First-principles data

| compound | functional | remark | adsorption energy at the most stable site, relative to the isolated atom (positive = bound) [eV] | E_TS − E_free atom for penetration through the sheet [eV] |
|---|---|---|---|---|
| one Rh atom on a perfect GaSe monolayer without a substrate | rev-vdW-DF2 on r²SCAN+rVV10 geometries | the same calculation in r2SCAN+rVV10 missed its lab check | 5.21 | -2.97 |